DFT results

2L PtSe2 with antiparallel AbC-AcB stacking order, layers pressed together at 1 GPa, registry given from bottom to top, anions as capital letters; rev-vdW-DF2 (remark: not checked against measurements); electrostatic potential step (vacuum above minus below) 98.0 mV; interlayer shear mode of rigid layers 20.9 cm-1; interlayer breathing mode of rigid layers 33.4 cm-1; mean electrostatic potential at the upper layer's atoms minus the lower's 83.3 mV